At the r2SCAN+D3(BJ) level, a neutral Te vacancy defect (Vac_Te) (site 1 of 3) in trigonal ZrTaSeTe₃ in P3m1 (24-atom cell) shows a DOS within ~0.4 eV of E_F of 0.336 states/eV per atom.